First-principles data

Q: What does r2SCAN+rVV10 give for Y2MoRu3 [R-3m]?
A: The cell volume per atom is 18.0 Å³ per atom.

Task: estimate the r2SCAN meta-GGA result for Mg3Al4Mo(HPO4)4(PO4)4·8H2O [P1].
Answer: cell volume per atom 10.1 Å³ per atom